We ran r²SCAN on rhombohedral Au2AgSn4 [R-3m] and found that its N(E) within ~0.2 eV of E_F is 0.386 states/eV per atom.
We ran GGA-PBEsol on a (001) film of Ti5O2 (about 8 Å thick, with Zr for the outermost Ti) and found that its N(E) within ~0.2 eV of E_F is 0.850 states/eV per atom.
We ran r²SCAN on monoclinic Fe5Pt4Pd [P2/m] and found that its N(E) within ~0.2 eV of E_F is 0.623 states/eV per atom, its spin polarization around the Fermi energy is -55.79 %, its Voigt–Reuss–Hill shear modulus is 83.08 GPa, its VRH-averaged elastic modulus E is 220.0 GPa, its maximum site-projected spin moment is 3.311 μ_B and its ν_H is 0.324.
We ran r²SCAN on the (110) surface of V5MoMn4 [P4/mmm] (8.1 Å film) and found that its N(E) within ~0.2 eV of E_F is 0.868 states/eV per atom.
When a (001) slab of Fe5Co6Al (about 12 Å thick ({110} on the underlying cubic axes), with Ir for the outermost Co) is calculated with r²SCAN, the N(E) within ~0.2 eV of E_F is 0.367 states/eV per atom, the spin polarization around the Fermi energy is -3.65 % and the maximum site-projected spin moment is 3.213 μ_B.
We ran r²SCAN on the (10-10) rhombohedral RuIr3 surface [R-3m] (7.8 Å film) and found that its N(E) within ~0.2 eV of E_F is 1.188 states/eV per atom.
When the (101) tetragonal Ti2Ta2NbRu5 surface [P4/mmm] (12.0 Å film) is calculated with HISS, the N(E) within ~0.2 eV of E_F is 0.392 states/eV per atom.
We ran optB88-vdW on the (110) L21 TiPd2In surface (11.2 Å film) and found that its N(E) within ~0.2 eV of E_F is 0.877 states/eV per atom.